RPBE predicts that Co diffusion along the (10-12)[1-210] symmetric tilt grain boundary in hcp Ru (remark: the same calculation in r2SCAN missed its lab check; may depend on the cell's width) has a migration activation energy Em of interstitial(cy) Co parallel to [10-1-1] of 2.40 eV.